Within harmonic transition-state theory on RPBE//rev-vdW-DF2, *AlH(CH3)2 → *Al(CH3)2 + *H on the Al/Rh-terminated RhAl(110) facet is found to have a log10 of the backward rate constant in s⁻¹ (300 °C, per site at unit coverages) of 13.1 and a log10 of the reaction probability per collision from the gas (300 °C) of 0.0.
Within r2SCAN on r2SCAN+rVV10 geometries, the reaction Si-N + H2S → Si-SH + H-N of one molecule with one Si-N bond in hydrogenated amorphous silicon nitride (SiN:H) with 20% H (modelled as Si44N62H26) (at the bond with the lowest transition state found) (remark: barely checked against measurements; the glass is a bond-switching model; probably about 0.2 eV too low, to judge by coupled cluster on molecules) is found to have an activation barrier (from the molecule's lowest state beside the bond) of 0.18 eV.
wurtzite GaN co-doped with Be (8.33% of cation sites) and Si (8.33% of cation sites) (stress-free, one quasi-random Ga40Be4Si4N48 cell, single domain) was studied in r2SCAN+rVV10, where its clamped-ion piezoelectric constant e33 equals -0.84 C/m², its internal-strain part of the piezoelectric constant e33 equals 1.49 C/m² and its clamped-ion elastic constant C33 equals 484 GPa.
Within r2SCAN-D4//ωB97X-D3(BJ), the gas-phase activation of HCl by Ir(Me-amd)(CO)2 to give the oxidative addition product IrH(Me-amd)Cl(CO)2 (Me-amd: N,N'-dimethylacetamidinate) (remark: the same calculation in ωB97M-V missed its lab check on transition metals' reaction enthalpies; the path may end in a higher isomer of the product) is found to have a reaction enthalpy at 298 K of -79.8 kJ/mol.
Within DFT (PBEsol), Hf0.5Zr0.5O2 + 6.25 at.% Ge (cation basis), orthorhombic Pbca, antipolar (clamped to the polar phase's (001) plane at -3% biaxial strain, in its own lowest orientation, one quasi-random Hf15Zr15Ge2O64 cell) (remark: not checked against measurements) is found to have an energy relative to the polar Pca21 film of -51.3 meV per formula unit.
An S atom (in SH; bonded to H, and to 2 Zr of the surface; accepting an H bond from O) of reacted H2S (split into SH (on Zr) and H (on O)) on hydroxylated monoclinic ZrO2(-111) surface (4.5 bridging OH/nm²) (coverage 0.75 per nm²) was studied in HSE06 ΔSCF on r2SCAN+rVV10 geometries (remark: its lab check passed, but had no case like this; other products may be lower), where its core-level S 2p3/2 binding energy (from the vacuum level of the adsorbate-free surface, calibrated to one measured line) equals 166.51 eV.
V_O–2H complex near the interface of a-HfO2 on a-InGa3Zn2O8 (2.5 Å into the amorphous InGa3Zn2O8 from interface 1) was studied in hybrid DFT (HSE06) (remark: one site in one model; one charge is only metastable; includes a wider rearrangement of the stack; this method missed its lab check), where its transition level above valence band of amorphous InGa3Zn2O8 (+2/+1) equals 4.32 eV.
Within scalar-relativistic LDA, an isolated pair of neutral S and Re atoms (lowest electronic state found, spin-unrestricted) (remark: unlike r2SCAN's) is found to have a net number of unpaired spins (0.8 Å apart) of 1 and a net number of unpaired spins (2 Å apart) of 3.
Within HISS, the V_O-2H complex in a-InGaZnO with In:Ga:Zn = 4:2:3 (remark: a learned potential made the glass; not checked against measurements) is found to have a standard deviation over sites of the reaction energy per H of filling the vacancy from H2 gas (charge 0 when empty and 0 when filled, Fermi level at the conduction band minimum) of 0.17 eV and a standard deviation over sites of the reaction energy per H of filling the vacancy from H2 gas (charge +2 when empty and 0 when filled, Fermi level at the conduction band minimum) of 0.24 eV.
An In atom (with a share of the trapped electrons; neighbours O at 2.09, 2.15, 2.34 and 2.37 Å; nearest metal Zn at 3.14 Å; 1.75 Å from the defect) at an O vacancy (charge 0; the missing O was bonded to 2 In and 1 Zn; nearest metals In at 1.7 Å, In at 1.9 Å, Zn at 2.1 Å, In at 3.4 Å and In at 3.5 Å) in amorphous multicomponent oxide with In, Ga and Zn cations in a mole ratio of 10:1:1 was studied in LAK ΔSCF on r2SCAN geometries (remark: not checked against measurements; a learned potential made the glass; it may ionize in a larger cell), where its core-level In 3d binding-energy shift (relative to its element's mean in the defect-free film) equals -0.88 eV.
Within B2GP-PLYP-D3(BJ)//ωB97X-D3(BJ), gaseous Mn(CO)4 (name: tetracarbonylmanganese) (remark: not checked against measurements; the double hybrid and the other functionals disagree; spin-contaminated) is found to have an anion vertical detachment energy of 3.63 eV.
Within hybrid DFT (HSE06), interstitial N in wurtzite AlN (space group P63mc) (charge -2, spin 1/2, about Cs symmetry, nucleus: Al with 4 N at 1.77 to 1.90 Å, 3.1 Å from the atom with the most spin) (remark: this charge is never the stable one; the isotropic part lacks core polarization) is found to have a principal ²⁷Al hyperfine value (smallest in size) of -9.85 MHz, a principal ²⁷Al hyperfine value (middle in size) of -12.7 MHz and a principal ²⁷Al hyperfine value (largest in size) of -14.0 MHz.
Within ωB97X-D3(BJ), gaseous PH2(SH)⁻ (doublet, anion of: (sulfanyl)phosphine) is found to have a Hirshfeld charge on the P atom of -0.31 e, a Hirshfeld charge on each lone H on the central P of -0.05 e, a Hirshfeld charge on the sulfanyl ligand of -0.59 e, a Hirshfeld spin population on the P atom of 0.62, a Hirshfeld spin population on each lone H on the central P of 0.02 and a Hirshfeld spin population on the sulfanyl ligand of 0.34.
the gas-phase dissociative ionization e⁻ + Al(iPr)2 → Al(iPr) + iPr⁺ + 2 e⁻ was studied in B2GP-PLYP-D3(BJ)//ωB97X-D3(BJ) (remark: not checked against measurements), where its thermochemical threshold energy at 0 K equals 8.77 eV.
Within a mean-field microkinetic model on RPBE//rev-vdW-DF2 (worse than guessing on published processes), PtSi growth on Si-terminated PtSi(011) (unit cell with b < a < c) by thermal ALD with Pt(CH3)2(CO)2 dosed first and SiH3CH3 second (doses: 10 Pa for 2 s then 100 Pa for 10 s, with 5 s purges) (remark: this model missed its lab check; growth from the precursor alone may be false; the model has no sink for the precursor's carbon, so any that stays limits growth; saturation is unsure, as dense layers rebuild the surface; no growth of PtSi, with solid C favoured; that may be false, as this functional puts deposition too far uphill) is found to have a net Pt growth per cycle (200 °C) of 0.00 atoms/nm² and a net Si growth per cycle (200 °C) of 0.00 atoms/nm².
A H(i)-O(i) pair in baddeleyite-type HfO2 (charge -1, C1 symmetry, local vibrational mode: the highest of 3, mainly a stretch of O-H) was studied in DFT (r2SCAN), where its share of the mode's kinetic energy (on the defect's H) equals 0.94 and its share of the mode's kinetic energy (on the defect's O) equals 0.06.